Simulation summary

Q: What does RPBE give for the neutral tin vacancy (next to 4 S and 2 Se) in a sheet of SnSSe (27-atom cell)?
A: The theoretical largest energy gap near the Fermi level is 1.339 eV and the theoretical HOMO-LUMO gap is 1.339 eV.

Q: What does DFT (PBE) give for FeTaN$_2$ (P$\bar{6}$m2, #187)?
A: The density of electronic states g(E) within roughly 0.2 eV on either side of the Fermi level is 0.327 states/eV per atom, the electron spin polarization in an energy window around E$_F$ is 48.51 % and the largest local spin magnetic moment μ$_{spin}$ is 3.010 μ_B.

Q: What does PBE0 give for ScInAl$_2$S$_6$ (R3, #146)?
A: The theoretical largest energy gap near the Fermi level is 3.852 eV and the theoretical HOMO-LUMO gap is 3.852 eV.

Q: What does r2SCAN+D4 give for a sheet of ordered BiSbSe$_{1.5}$Te$_{1.5}$ (Pm, #6) (2 layers)?
A: The theoretical bandgap is 0.68 eV.

Task: estimate the hybrid DFT (HSE06) result for a sheet of CdI2-type hafnium disulphide (1 layer).
Answer: CBM depth below vacuum 4.91 eV

Task: estimate the DFT (LDA) result for a (10$\bar{1}$0)-oriented PdNi surface (R$\bar{3}$m, #166) (5.4 Å film).
Answer: density of electronic states g(E) within roughly 0.2 eV on either side of the Fermi level 1.776 states/eV per atom, electron spin polarization in an energy window around E$_F$ -74.56 % and largest local spin magnetic moment μ$_{spin}$ 0.890 μ_B

Task: estimate the DFT (PBE) result for the (11-20) surface of LiAlS2 (P3m1) (9.4 Å film).
Answer: CBM depth below vacuum 3.82 eV

Task: estimate the DFT (PBE) result for a (100)-oriented TiPdSi$_2$ surface (Pmn2$_1$, #31) (5.9 Å film).
Answer: mean NN distance 2.504 Å, film thickness (nucleus to nucleus) 4.167 Å and minimum interatomic distance 2.452 Å

Q: What does revTPSS give for a (11$\bar{2}$0)-oriented SrCdF$_4$ surface (R$\bar{3}$m, #166) (7.9 Å film)?
A: The ionization energy is 6.66 eV.

Q: What does SevenNet-l3i5 (machine-learned potential) give for the neutral cesium vacancy in Cs$_3$Y$_3$N$_2$ (P$\bar{6}$2m, #189) (24-atom cell, from the pure elements)?
A: The E$_{form}$ is -0.54 eV.

Task: estimate the PET-OMat-S (machine-learned potential) result for YSc$_3$AlN$_5$ (Cm, #8).
Answer: bulk elastic modulus 175 GPa

Q: What does AM05 give for the neutral silicon vacancy (site 1 of 5) in SnSi$_5$C$_6$ (P3m1, #156) (36-atom cell) (remark: doubtful: the moment doesn't fit the electron count, so bands are partly filled on this k-mesh)?
A: The total magnetic moment per cell is 1.514 μ_B and the largest local spin magnetic moment μ$_{spin}$ is 0.269 μ_B.